Formula, Symmetry, Theory, Result
Mg3ScAsO16S3, "P-4m2, #115", r²SCAN, V/N 10.6 Å3/atom
PbRaS2, "P21/c, #14", r²SCAN, net magnetization 0.00 Bohr magnetons per atom
Ga5CoHf, "P4/mmm, #123", r²SCAN, mean E_vac for a set of vacancies 0.16 eV
WNb11B12, "Amm2, #38", r²SCAN, net magnetization 0.00 Bohr magnetons per atom
Ce4Tc7Ge6, Im-3m, PBEsol, net magnetization 0.00 Bohr magnetons per atom
Os4AlSi3, Im-3m, r²SCAN, net magnetization 0.00 Bohr magnetons per atom
RhCaO3, "Pnma, #62", r²SCAN, calculated density 5.69 g/cc; decomposition energy ΔE_d (compound minus competing phases) -23 meV per atom; energy of cohesion 5.13 eV/atom; density of states at the Fermi energy 0.21 per eV per atom
Zn2O2H2, "Cmc21, #36", r²SCAN, modulus of rigidity (G) 14 GPa; Young's modulus E 39 GPa